DFT results

We ran HSE06 on Cs$_{4}$RhO$_{4}$ (C2/m, #12) and found that its maximum local spin moment is 1.704 μ_B.
We ran MS2 on Ta$_{2}$MoO$_{8}$ (Cmm2, #35) (biaxially strained by +2.4% in the (100) plane) and found that its computed energy band gap is 1.4 eV.
When Li6UO6 (R-3) is calculated with r²SCAN, the lowest optical phonon frequency at Γ (imaginary shown as negative) is 45.15 cm-1, the ε$_{∞}$ (isotropic average) is 3.038, the static refractive index n(0) averaged over directions is 1.743 and the birefringence (n$_{e}$ − n$_{o}$) is -0.065.
When TiSSe (Cm, #8) (with the lattice vectors of VSSe) is calculated with r2SCAN+D3(BJ) (remark: doubtful: the gap is so narrow that the bands may be crossed or inverted), the computed minimum direct energy gap is 0.155 eV.
When MgCd$_{2}$HgTe$_{4}$ (P3m1, #156) (P3m1 chemical order, 40% hetero-pairs) is calculated with PBEsol, the cell volume per atom is 34 Å3/atom.
We ran PBEsol on Ba$_{2}$ZrTiN$_{4}$ (P4mm, #99) and found that its computed energy band gap is 0.7 eV.
When CHN$_{5}$O$_{3}$ (Cc, #9) (-2.4% strain along [001], no Poisson relaxation) is calculated with r2SCAN+D3(BJ) (remark: doubtful), the electron effective mass m* is 8.14 m₀.
We ran HSE06+D3 on AuH$_{4}$WNTe$_{4}$ (I$\bar{4}$, #82) and found that its cell volume per atom is 21 Å3/atom.
We ran PET-OMat-S (machine-learned potential) on Ta5Cr4Co (P4/mmm) (remark: without LO-TO splitting) and found that its maximum zone-center phonon frequency (no LO-TO splitting) is 282 cm-1.
We ran r²SCAN on AgCa$_{2}$GaTe$_{4}$ (I$\bar{4}$2m, #121) and found that its formation energy per atom is -0.9 eV atom⁻¹.
We ran PBEsol on TiNi6Ga (P4/mmm) and found that its cell volume per atom is 11 Å3/atom.
We ran r²SCAN on CuNCO (Cm, #8) (uniaxial strain ε = +2.4% along [010]) and found that its cell parameter a is 6.637 angstrom, its cell parameter along the b axis is 11.73 angstrom, its unit cell dimension c is 5.505 angstrom, its calculated density is 3.274 g cm⁻³, its average nearest-neighbor distance is 1.369 angstrom and its shortest O nearest-neighbour distance is 1.177 angstrom.
When SnSi7C2 (Cm) is calculated with GFN1-xTB (tight binding), the cell volume per atom is 18 Å3/atom.
We ran PBEsol on InGa2Al3As6 (P3m1) (-0.8% uniaxial strain along [11-20]) and found that its cell volume per atom is 24 Å3/atom.
We ran DSH on GaSeF (C2/m) and found that its computed minimum direct energy gap is 3.891 eV.
When BaSrPbRuO$_{6}$ (F$\bar{4}$3m, #216) is calculated with r2SCAN+rVV10 (remark: not the ground state), the cell volume per atom is 14 Å3/atom.
We ran MACE-MPA-0 (machine-learned potential) on MgBi$_{2}$O$_{6}$ (P$\bar{3}$1m, #162) and found that its single-crystal elastic constant C44 is 37.51 GPa, its Poisson's ratio (Hill) is 0.327, its speed of sound (longitudinal, polycrystalline) is 4.557 km/s, its polycrystalline transverse sound velocity is 2.311 km/s and its Θ$_{D}$ (elastic) is 323.0 K.
When Ag$_{2}$ScTlS$_{4}$ (I$\bar{4}$, #82) is calculated with OFR2, the hole eff. mass (directional harmonic avg.) is 1.939 m₀.
We ran PET-OMat-S (machine-learned potential) on Ta$_{8}$NiC$_{4}$S$_{8}$ (R$\bar{3}$m, #166) and found that its cell volume per atom is 15 Å3/atom.
We ran r²SCAN on C16H11N3 (P-1) (at 2 GPa) and found that its hole eff. mass (directional harmonic avg.) is 1.809 m₀.
When Sc$_{2}$O (P$\bar{3}$m1, #164) is calculated with PBEsol, the N(E) within ~0.2 eV of E$_{F}$ is 0.884 states/eV per atom, the mean Fermi speed is 2.500 10⁵ m/s, the Hill shear modulus is 45.69 GPa, the Hill Young's modulus E$_{H}$ is 120.4 GPa, the single-crystal elastic constant C11 is 224.7 GPa and the single-crystal elastic constant C12 is 41.00 GPa.
We ran PBEsol on BaCa$_{3}$Ge$_{4}$O$_{12}$ (Pm, #6) (biaxially strained by -3.6% in the (100) plane) and found that its first-shell Ca bond distance (max.) is 2.615 angstrom and its out-of-plane strain ε$_{⊥}$ for the (100) orientation is 2.276 %.
When ordered ZrS$_{0.5}$Se$_{1.5}$ (Cm, #8) is calculated with rVV10 (remark: doubtful: it relaxed to a cell whose proportions differ from the given one's by over 8%), the formation energy per atom is -1.1 eV atom⁻¹.
When Cd3ZnS4 (R-3m) is calculated with SCAN, the cell volume per atom is 19 Å3/atom.